Simulation summary

Compound & Case & Functional & Remark & Activation energy from the adsorbed state [eV] & Energy of the activated complex with the isolated reactants taken as zero [eV] & Backward activation energy from the adsorbed product complex [eV] \\
\hline
(101) surface of α-cristobalite SiO$_2$ with 4.9 Q³ silanols per nm² & reaction O-Al(OMe)2* + H2O → O-Al(OH)(OMe)* + MeOH (co-reactant's ligand exchange; following O-H* + Al(OMe)3 → O-Al(OMe)2* + MeOH; the grafted Al is bonded to one O and one OH of the surface), in-plane supercell area of 1.63 nm² & rev-vdW-DF2//r2SCAN+rVV10 & r2SCAN+rVV10 missed its lab check on barriers & 0.36 & -0.64 & 0.08 \\